Calculated properties

beta-N$_{4}$Si$_{3}$, vacancy on the nitrogen sublattice next to boron on the silicon site
functional: r2SCAN
metastable transition level above valence band (+2/+1): 0.81 eV
metastable transition level above valence band (+1/0): 0.20 eV
metastable transition level above valence band (0/-1): 4.18 eV

BaO$_{4}$Sn$_{3}$ (No. 190), (11$\bar{2}$0) slab, top layer Sn, then Sn and 2 O, from the bulk band edges
functional: HSE06
electron affinity: 2.9 eV